monoclinic TiRu2CN2 [Cm]
functional: PBEsol+DMFT
largest lasting moment of a d shell in the paramagnet: 0.090 μB
largest instantaneous moment of a d shell: 1.542 μB
mass enhancement of the quasiparticles: 1.139